DFT results

Ba4 Ni1 O8 Sb1 (No. 10)
functional: PBEsol+SOC
maximum spin magnetic moment on a single atom: 0.803 μ_B
magnitude of the largest atomic orbital magnetic moment: 0.063 μ_B

(001) Al2 Cu1 Ti3 surface (No. 10), film thickness 6.8 Å
functional: r2SCAN+D3(BJ)-ATM
surface energy σ: 2.13 J/m^2

C1 Sb2 Sc4 (No. 139), substitutional Pb impurity at the Sb site (PbSb), 1 of 10 replaced
functional: r2SCAN+SOC
remark: doubtful: it includes the strain energy of another functional's geometry
substitutional energy: 0.69 eV

Co1 Mn1 Zn2 (No. 99), neutral antisite Zn on the Mn sublattice (ZnMn), periodic cell with 32 atoms
functional: PBEsol+DMFT
largest long-lived d-shell local moment in the paramagnetic state: 3.044 μ_B
maximum equal-time d-shell moment: 3.312 μ_B

TeI4 (tellurium tetraiodide) (No. 2), neutral Li interstitial (Li_i), supercell of 30 atoms, under iodine-rich conditions
functional: optB88-vdW
remark: doubtful: it includes the strain energy of another functional's geometry
formation enthalpy: -2.12 eV

Sr2MnWO6 (P21/c), neutral O vacancy (site 1 of 3), 40-atom cell
functional: HSE12
remark: not the ground state
calculated maximum bandgap in the neighbourhood of the Fermi energy: 1.280 eV
calculated highest occupied to lowest unoccupied eigenvalue gap: 0.000 eV
M_tot per cell: 18 μ_B
maximum spin magnetic moment on a single atom: 4.383 μ_B

Sr4Mg2In6Al7Cd (P-42m), far pair
functional: DFT-r2SCAN
D(E) averaged from about 0.4 eV below to about 0.4 eV above E_F: 0.258 states/eV per atom

(110) Cu4 Pd5 V1 surface (No. 123), film thickness 8.5 Å
functional: DFT-r2SCAN
total magnetic moment per atom: 0.21 μB/atom

(11-20) In2 Mg2 Sr1 Zn2 surface (No. 166), film thickness 6.9 Å
functional: DFT-HSE06
calculated electronic band gap: 0.00 eV

(11-20) C2 Ge1 Nb4 Si1 surface (No. 187), film thickness 6.4 Å
functional: r2SCAN+D3(BJ)
remark: doubtful
D(E) averaged from about 0.2 eV below to about 0.2 eV above E_F: 0.516 states/eV per atom

Al7 Au2 Sr3 (No. 166)
functional: DFT-PBEsol
calculated electronic band gap: 0.00 eV

(001) Ag1 Pd4 surface (No. 71), film thickness 20.8 Å
functional: DFT-HSE06
remark: doubtful: it includes the strain energy of another functional's geometry
surface energy σ: 1.63 J/m^2